DFT results

Within DFT-r2SCAN, Au at the Σ13 (320)[001] symmetric tilt grain boundary in fcc Cu (one solute atom per 0.69 nm²) (remark: not checked against measurements) is found to have a free-surface segregation energy from a substitutional site in bulk Cu (negative if bound) (solute at its most stable site on either fracture surface) of -0.69 eV.